HSE06 with spin-orbit coupling where it matters, over all directions run on As2O11Ti4 (C2/c, monoclinic) finished: average electron effective mass = 1.44 m₀
r2SCAN+rVV10 run on Zn2InBi5 intermetallic (Cm, monoclinic) finished: total magnetic moment per atom = 0.00 μB per atom
r²SCAN run on CaB2C6 (Fmm2) (remark: no self-trapped carrier was found) finished: STH binding energy = 0.00 eV
r²SCAN run on Sr2MnGaO5 (strontium manganese gallium oxide) (Ima2, orthorhombic) finished: E_f = -2.62 eV atom⁻¹
r²SCAN run on HfSi2O6 (C2/c) finished: static dielectric constant for point-charge screening = 7.0
GW (G0W0 from r2SCAN) run on R-Nb2O5 (C2/m, monoclinic), start: r²SCAN finished: calculated band gap Eg = 4.09 eV; vs observed: Nb2O5 (phase not stated): band gap 3.4 eV (approximate)
r2SCAN+rVV10 run on CaPd2P2 (calcium palladium phosphide) (I4/mmm, tetragonal) finished: shear modulus = 54 GPa, tensile modulus = 141 GPa
r²SCAN run on Fe15Ir intermetallic (Pm-3m, cubic), Mg in an interstitial position (Mg_i) finished: net cell magnetic moment change ΔM for one added Mg atom = 0.20 μB
r2SCAN+rVV10 run on wurtzite AlN (P6_3mc, hexagonal) finished: smallest principal effective mass of holes = 0.41 m₀, mh* along the heaviest direction = 3.67 m₀, splitting between the spin-up and spin-down valence band maxima = 0.00 eV, splitting between the top two valence bands at the VBM = 0.23 eV
r2SCANh run on ordered Ag2Sn0.125Si0.875S3 (P1, triclinic) finished: total magnetic moment per atom = 0.00 μB per atom
QSGW run on SnSe5 (C2/m) finished: lowest direct quasiparticle bandgap at the QSGW level = 1.49 eV
r²SCAN run on BiTiNbO6 (bismuth titanium niobium oxide) (P1, triclinic) finished: shear modulus = 60 GPa, tensile modulus = 154 GPa
r²SCAN run on Ba2Sc2O5 (Ima2) finished: STH binding energy = 0.40 eV, self-trapped hole (STH) level above Ev = 1.27 eV
r2SCAN+rVV10 run on Sc3Se4 (Cmmm) finished: atomic volume = 22.4 Å^3/atom
r²SCAN run on Np3Si5 (P-62m) finished: atomic volume = 20.0 Å^3/atom
r2SCAN+rVV10 run on ordered Bi2Te0.5S2.5 (P2_1/m, monoclinic), (100) surface plane finished: depth of the valence band maximum below the vacuum level in semilocal DFT = 5.31 eV, electron affinity Eea calculated with a semilocal XC functional = 4.27 eV
r²SCAN run on β-BFe finished: total magnetic moment per atom = 0.00 μB per atom; vs observed: saturation moment per atom 0.56 μB (extrapolated to 0 K)
r²SCAN run on Sr7CaMn4Fe4O24 (R3m), neutral O vacancy, O-rich finished: defect formation enthalpy ΔHf = 1.01 eV
r²SCAN run on YIrO4 (P21/c) finished: E_f = -1.98 eV atom⁻¹
r2SCAN+rVV10 run on Ag3Sn4Se8 (C2/m), (100) surface finished: surface energy γ = 0.48 J/m2
r²SCAN run on Sc2ZrN (Immm) finished: atomic volume = 18.4 Å^3/atom
r2SCANh run on Sr2CoSi2O7 (P-421m) finished: atomic volume = 13.8 Å^3/atom
r²SCAN run on Ba4PtSn11O16 (barium platinum tin oxide) (Pm, monoclinic), (10-1) surface plane (remark: may be polar) finished: surface energy γ = 0.42 J/m2
HSE06 run on Ba2SiS4 (Pnma) finished: calculated minimum direct energy gap = 4.10 eV
r2SCANh run on LiAg7Al8O16 (lithium silver aluminum oxide) (P1, triclinic) finished: atomic volume = 12.4 Å^3/atom
r2SCANh run on half-Heusler MgNiSb (F-43m) finished: total magnetic moment per atom = 0.00 μB per atom
HSE06, as a correction to r2SCAN+rVV10 run on K2MnF8 (potassium manganese fluoride) (Pnma, orthorhombic), (001) surface plane (remark: the crystal distorts in a learned potential) finished: ionization energy (HSE06) = 9.75 eV, hybrid-functional (HSE06) electron affinity at the most stable facet = 7.70 eV
r²SCAN run on Y2Ru2O7 (yttrium ruthenium oxide) (Fd-3m, cubic), H in an interstitial position (H_i) (remark: may include the filling of a band) finished: binding energy Eb of one inserted H atom = -0.54 eV
r²SCAN run on LaAg2Al2 (P4/nmm) finished: mass density = 6.36 g cm⁻³, energy relative to competing phases = 24 meV per atom, cohesive energy per atom = 3.75 eV atom⁻¹, DOS at the Fermi level = 0.60 per eV per atom
r²SCAN run on Pd6SnSbTe (I4mm), (001) surface finished: surface energy γ = 0.50 J/m2
r2SCAN+rVV10 run on Al2BeN4Si (Pc, monoclinic), (010) surface plane finished: surface energy γ = 2.08 J/m2
r²SCAN run on Cd2UO5 (cadmium uranium oxide) (C2/c, monoclinic), (110) surface plane finished: surface energy γ = 0.81 J/m2